First-principles data

compound  symmetry  case  theory  remark  result
AlH_ads → Al_ads + H_ads on the (0001) surface of ruthenium  -  -  rev-vdW-DF2  this method puts whole depositions too far uphill  reaction energy (each species adsorbed separately) -0.20 eV
amorphous Ga-Zn oxide (Ga:Zn = 1:1)  -  Ga atom (neighbours O at 1.80, 1.84, 1.84 and 1.85 Å; nearest metal Zn at 2.79 Å; 3.42 Å from the defect) at an O vacancy holding one H (charge 0; as H on metal; the missing O was bonded to 1 Ga and 3 Zn; nearest metals Zn at 1.7 Å, Zn at 2.0 Å, Ga at 2.2 Å, Zn at 2.7 Å and Ga at 3.3 Å)  HSE06 on r2SCAN geometries  a learned potential made the glass; this form is never the stable one in HSE06  net s spin on the atom (in its PAW sphere) -0.002 electrons; net p spin on the atom (in its PAW sphere) -0.003 electrons; net d spin on the atom (in its PAW sphere) 0.000 electrons
amorphous SiO2 with 4.1×10¹⁴ OH/cm²  -  reaction O-[C5H13O2Si]* + HfCp(NMe2)3 → O-Hf(C5H5)(NMe2)2* + [C5H13O2Si]NMe2 (HfCp(NMe2)3 = (cyclopentadienyl)tris(dimethylamido)hafnium) at a full inhibitor layer of trimethoxy(propyl)silane (bound by Si(nPr)(OMe)3 + H* → SiC5H13O2* + CH4O; 2.8 per nm²), 1.45 nm² cell, gas at 10 Pa  transition-state theory on r2SCAN+rVV10  not checked against measurements; from a constrained structure, not a true saddle; one patch of a glass that a learned potential made; the slab has a lower form; with estimated vibrations  log10 of the prefactor of the reaction from the adsorbed state in s⁻¹ (250 °C) 10.2; log10 of the rate constant of the reaction from the adsorbed state in s⁻¹ (250 °C) -30.9
aluminum arsenide  F-43m  glide on (111) with slip vector 1/6[11-2], in the glide set, with 10×10²⁰ free holes per cm³  LDA on r2SCAN geometries  not checked against measurements  unstable stacking fault energy (relaxed only along the normal) 1025 mJ/m²; fault energy after the whole slip (relaxed only along the normal) 16.2 mJ/m²
o-hafnium oxide  Pca2_1  As in an interstitial position  DD-RSH-CAM  a lower state may be missing; this method missed its lab check  transition level above valence band (+1/-1) 4.42 eV; transition level below conduction band (+1/-1) 2.68 eV
Zr⁺ + O + 2e⁻ channel of gas-phase ZrO electron ionization  -  -  r2SCAN-D4//ωB97X-D3(BJ)  not checked against measurements; a ground state's spin is unsure; an atom's spin-orbit lowering may be too small  thermochemical threshold energy at 0 K 14.31 eV
reaction Rh(CH2CHCH2)3(g) + SiHCl3(g) → Rh(CH2CHCH2)2(SiCl3)(g) + CH3CHCH2(g)  -  -  ωB97X-D3(BJ)  -  reaction entropy at 298 K and 1 bar 11.9 J/(mol K); zero-point contribution to the reaction enthalpy 2.0 kJ/mol
amorphous In-Ga-Zn oxide (In:Ga:Zn = 3:1:1)  -  Zn atom (bonded to 4 O; 3.92 Å from the defect) at an O vacancy (charge +2; the missing O was bonded to 3 In and 1 Ga; nearest metals Ga at 2.1 Å, In at 2.5 Å, In at 2.5 Å, In at 2.7 Å and In at 3.3 Å)  r2SCAN  not checked against measurements; a learned potential made the glass; without the cell's charged background, about 0.2 eV higher per unit of positive charge; with the core hole its sign may differ  initial-state Zn 1s binding-energy shift (relative to its element's mean in the defect-free film) 0.32 eV; initial-state Zn 1s binding-energy shift (relative to the same atom without the defect) 0.20 eV
germanium  -  F in an interstitial position, at the measured lattice, charge -1, atom: Ge with 4 Ge at 2.45 to 2.47 Å, 4.8 Å from the defect  r2SCAN ΔSCF  such values missed their lab check; one k-point can split like atoms by about 0.3 eV  core-level Ge 2p binding-energy shift (relative to the perfect crystal) -0.33 eV; initial-state part of the Ge 2p shift (relative to the perfect crystal) -0.31 eV; final-state (screening) part of the Ge 2p shift (relative to the perfect crystal) -0.02 eV
Si(110) covered with hydrogen except at the reacting site  -  band of the Ge-H stretch of GeH bonded to Ge and two Si (one mode per cell) at the reacting site before the step GeH3* → GeH* + H2(g) (at two bonded surface atoms (Ge-GeH3 and Ge-H)), 1.3 nm² cell  r2SCAN+rVV10  -  harmonic wavenumber 2059 cm-1; anharmonic wavenumber (Morse estimate) 1978 cm-1; harmonic wavenumber with D in place of H 1465 cm-1
amorphous InGaZnO4 generated with a cooling rate of 3 K/ps  -  Zn atom (bonded to 4 O; 3.87 Å from the defect) at an O vacancy (charge 0; the missing O was bonded to 1 Ga and 2 Zn; nearest metals Ga at 1.4 Å, Zn at 1.8 Å, Zn at 1.9 Å, Ga at 2.9 Å and Ga at 3.0 Å)  r2SCAN  not checked against measurements; a learned potential made the glass; with the core hole its sign may differ  initial-state Zn 1s binding-energy shift (relative to its element's mean in the defect-free film) 0.18 eV; initial-state Zn 1s binding-energy shift (relative to the same atom without the defect) -0.18 eV
SiO2/Si(001) stack  -  Si atom (bonded to 3 O at 1.64 to 1.66 Å and 1 Si at 2.32 Å; 1.4 Å from the defect's centre; 4.1 Å into the amorphous SiO2 from the interface) at an O vacancy (charge 0; 5.3 Å into the amorphous SiO2 from the interface) in a stack  HSE06  one small model of the interface  intrinsic-atomic-orbital (IAO) charge of Si (ground state) 1.36 e
HfO2 (polar orthorhombic Pca2₁) doped with Gd on 6.25% of the cation sublattice and charge-balanced by vacancies on 1.56% of O sites  -  (001) film at +1% biaxial strain, one quasi-random Hf30Gd2O63 cell  r2SCAN  not checked against measurements  mean static permittivity (at fixed strain) 23.1; static permittivity normal to the film (at fixed strain) 24.1; mean optical permittivity 4.65; static permittivity along the long axis a (at fixed strain) 20.0; static permittivity along b (at fixed strain) 25.2; static permittivity along the polar axis c (at fixed strain) 24.1
gas-phase reaction ZnHEt → ZnH + Et  -  -  ωB97M(2)//PBE0-D3(BJ)  the same calculation in ωB97M-V missed its lab check  bond dissociation enthalpy at 298 K 288.4 kJ/mol
gallium nitride  -  substitutional As on the N site paired with a Ga monovacancy, charge -2, spin 1/2, about Cs symmetry, nucleus: Ga with 4 N at 1.87 to 2.00 Å, 3.93 Å from the atom with the most spin, mean of 2 alike  r2SCAN on HSE06 geometries  -  quadrupole coupling eQVzz/h of ⁶⁹Ga -25.0 MHz; net spin on the atom (in its Voronoi cell) 0.002 electrons
Gd,F-codoped t-ZrO2 (P42/nmc) with 3.12% Gd on the cation sublattice and 1.56% F on the anion sublattice  -  stress-free, one quasi-random Zr31GdO63F cell  r2SCAN+rVV10  -  mean Born effective charge of Gd 4.08 e; mean Born effective charge of Zr 5.43 e; mean Born effective charge of O -2.71 e; mean Born effective charge of F -1.64 e
Se vacancy in freestanding monolayer GaSe  -  -  HSE06  not checked against measurements  formation energy when neutral (from solid Se) 3.01 eV; formation energy when neutral (Ga-rich) 1.59 eV; formation energy when neutral (Se-rich) 3.01 eV
an isolated pair of neutral V and Kr atoms  -  lowest electronic state found, head-on collision, by centre-of-mass energy  scalar-relativistic Hartree-Fock  not checked against measurements  distance of closest approach (at 1000 eV) 0.559 Å; distance of closest approach (at 3000 eV) 0.3875 Å
substitutional nitrogen impurity (N_O) in amorphous In-Ga-Zn-O of composition In:Ga:Zn = 2:1:2  -  at an O site originally bonded to Zn at 1.88 Å, Ga at 2.07 Å, In at 2.16 Å, In at 2.34 Å  HSE06  a learned potential made the glass; not checked against measurements, and a related check on crystals missed; the RPA puts such levels lower in energy; one site in one model  transition level below conduction band (+1/-1) 0.71 eV
gaseous Ta(NEtMe)3  -  name: tris(ethylmethylamido)tantalum  binary-encounter-Bethe (BEB) theory on Hartree-Fock orbitals with an ωB97M-V threshold  not checked against measurements; Hartree-Fock's electronic state may differ from DFT's  electron-impact ionization rate coefficient (Maxwellian electrons, kT = 2 eV) 5e-15 m³/s; electron-impact ionization rate coefficient (Maxwellian electrons, kT = 3 eV) 1.9e-14 m³/s; electron-impact ionization rate coefficient (Maxwellian electrons, kT = 5 eV) 7.2e-14 m³/s; electron-impact ionization rate coefficient (Maxwellian electrons, kT = 10 eV) 2.9e-13 m³/s
an O vacancy with added H near the interface of amorphous HfO2 on amorphous In3GaZn2O8  -  2.9 Å into the amorphous In3GaZn2O8 from interface 1  HSE06  one site in one model; not checked against measurements  binding energy (positive if bound) relative to a free H atom (charge +1 before and after) 2.74 eV
sodium zinc antimonide NaZn4Sb3  P6_3/mmc  r2SCAN structure  PBEsol  its Fermi surface is small, so slight doping could change this greatly; it has a gap, or nearly one, in some functional, so may be no metal  ballistic conductance per area (across the (0001) plane) 0.00967 ×10¹⁵ S/m²; ballistic conductance per area (across the (10-10) plane) 0.0328 ×10¹⁵ S/m²; ballistic conductance per area (across the (11-20) plane) 0.0331 ×10¹⁵ S/m²; ballistic conductance per area (across the (10-11) plane) 0.0324 ×10¹⁵ S/m²
substrate-free film of 10 cation layers cut parallel to (0001) from a wurtzite-type AlN crystal (P63mc)  -  2×2 cell, with 3 × (OH⁻ added on the positive face and H⁺ added on the negative face) per 33 Å² cell  r2SCAN+rVV10  not checked against measurements; sensitive to the arrangement of H  vacuum level at the polarization's positive face minus that at its negative face 2.73 eV
magnesium oxide  -  Ni in an interstitial position, neutral  r2SCAN  rough, as an atom is too loosely held to be harmonic  on-site force constant of Ni (softest direction) 5.9 eV/Å²; on-site force constant of Ni (intermediate direction) 27.6 eV/Å²; on-site force constant of Ni (stiffest direction) 30.5 eV/Å²